amorphous Al2O3 with 7.2 OH per nm², reaction Mo(C6H6)2 → Mo(C6H6)* + C6H6 at a full inhibitor layer of bis(dimethylamino)dimethylsilane (bound by SiMe2(NMe2)2 + H* → SiC4H12N* + C2H7N; 1.8 per nm²), 1.11 nm² cell; optB88-vdW//r2SCAN+rVV10 (remark: not checked against measurements; from a constrained structure, not a true saddle; one patch of a glass that a learned potential made; the slab has a lower form); E$_{a}$ from the adsorbed state 1.61 eV